crystal & case & method & remark & result \\
\hline
solid Zn(hmds)2 & molecular crystal, space group P21/c, 4 formula units per primitive cell & rev-vdW-DF2 & this method missed its lab check on differences between like compounds; melting and decomposition are ignored; this method overstates metal-organics' vapor pressures, on average over tenfold; a very soft mode may overstate the entropy and pressure; this functional's sublimation energies depend on the pseudopotentials & log10 of the vapor pressure in Pa (25 °C) -0.9; log10 of the vapor pressure in Pa (75 °C) 1.9; log10 of the vapor pressure in Pa (125 °C) 4.0; sublimation temperature at a vapor pressure of 1 Torr 352 K \\
solid Ni(C14H23)2 (C14H23 has SMILES CC(C)c1cc(C(C)C)c(C(C)C)[cH-]1) & molecular crystal, space group P-1, 1 formula unit per primitive cell & rev-vdW-DF2 & this method missed its lab check on differences between like compounds; melting and decomposition are ignored; this method overstates metal-organics' vapor pressures, on average over tenfold; this functional's sublimation energies depend on the pseudopotentials & log10 of the vapor pressure in Pa (25 °C) -7.8; log10 of the vapor pressure in Pa (175 °C) 0.7; log10 of the vapor pressure in Pa (225 °C) 2.4; log10 of the vapor pressure in Pa (275 °C) 3.8; sublimation temperature at a vapor pressure of 1 Torr 489 K \\